Calculated properties

formula; case; method; remark; BE(Hf 4f7/2) relative to E_vac of the surface prior to adsorption (single-line experimental calibration) [eV]
clean (-111)-oriented monoclinic HfO2 surface; "surface Hf atom (bonded to 5 O, and to 2 F of the adsorbate; 1.3 Å below the adsorbate-free surface's top heavy atom) beside reacted ClF3 (split into ClF (on O) and 2 × F (on Hf)), adsorbate coverage of 0.76 per nm²"; PBEsol ΔSCF on r²SCAN+rVV10 geometries; "its lab check passed, but had no case like this; its calibration, in a metal, may not carry over; other products may be lower; less sure for a transition metal in a compound"; 21.50